Calculated properties

A bismuth dopant on a phosphorus site (BiP) in CdGeP2 chalcopyrite (1 out of 16) was studied in PBEsol, where its substitutional energy equals 1.11 eV.
Si substituting for Pb in tetragonal PbTiO3 (P4mm) (1 in 8) was studied in AM05 (remark: doubtful: it includes the strain energy of another functional's geometry), where its substitutional energy equals 0.42 eV.